Computed values

## oxygen-vacancy–nitrogen complex near the interface of an amorphous Al2O3 film on amorphous InGaZn4O7, 1.9 Å into the a-Al2O3 from interface 1
HISS results
remark: one site in one model; a lower structure may be missing; includes a wider rearrangement of the stack; not checked against measurements
binding energy Eb referenced to an isolated N atom, positive for a bound state, for the Fermi level at the valence band maximum of amorphous InGaZn4O7: 6.48 eV

## oxygen-vacancy–nitrogen complex near the interface of an amorphous Al2O3 film on amorphous InGaZnO4, 6.6 Å into the a-InGaZnO4 from interface 2
HISS results
remark: one site in one model; includes a wider rearrangement of the stack; not checked against measurements
E_bind of N (isolated-atom reference, positive = stable against loss of the atom), same charge 0 with and without the atom: 2.81 eV
N binding energy with EF at the conduction band edge of a-InGaZnO4 (free-atom reference, positive = bound): 5.05 eV

## added N atom at a regular Ge-Ge bond near the GeO2/Ge(001) interface, at a depth of 1.1 Å in the Ge from interface 1
HISS results
remark: one site in one model; a nearby site is lower; a lower state of another sort isn't counted; not checked against measurements
binding energy Eb with respect to a free N atom (EF at the Ge CBM, Eb > 0 if bound): 3.40 eV

## V_O–N pair near the orthorhombic Hf0.5Zr0.5O2(100)/amorphous Al2O3 heterointerface, 0.7 Å into the a-Al2O3 from interface 1
r2SCAN meta-GGA results
remark: one site in one model; a lower structure may be missing; the passivant doesn't stay bonded at the defect; not checked against measurements
binding energy (positive if bound) relative to a free N atom (Fermi level at the VBM of orthorhombic Hf0.5Zr0.5O2): 3.41 eV

## oxygen vacancy with an added nitrogen atom near the interface of Al2O3 deposited on GaN(0001), a-Al2O3/GaN(000-1) N-face, interface 2, 1.1 Å into the a-Al2O3
HSE06 hybrid DFT results
remark: one site in one model; a nearby site is lower; a lower state of another sort isn't counted; a lower structure may be missing; not checked against measurements
binding energy of N in the p-type limit (EF at the GaN VBM, free-atom reference, positive if bound): 3.93 eV

## an O vacancy with added N near the interface of monoclinic HfO2(001) on amorphous SiO2, 0.6 Å into the amorphous SiO2 from interface 1
HSE06 hybrid DFT results
remark: one site in one model; includes a wider rearrangement of the stack; not checked against measurements
binding energy (positive if bound) relative to a free N atom (Fermi level at the VBM of monoclinic HfO2): 2.82 eV

## O vacancy with added N near the Al2O3/As-terminated In0.5Ga0.5As(001) interface, 1.0 Å into amorphous Al2O3 from interface 1, the upper As-terminated In0.5Ga0.5As(001) face against Al2O3
HISS results
remark: one site in one model; includes a wider rearrangement of the stack; not checked against measurements
E_bind of N (isolated-atom reference, positive = stable against loss of the atom), same charge 0 with and without the atom: 5.01 eV
binding energy of N in the p-type limit (EF at the In0.5Ga0.5As VBM, free-atom reference, positive if bound): 5.63 eV
binding energy relative to an isolated N atom with the Fermi level at midgap of In0.5Ga0.5As (positive = bound): 6.05 eV
binding energy relative to an isolated N atom with the Fermi level at the conduction band minimum of In0.5Ga0.5As (positive = bound): 6.46 eV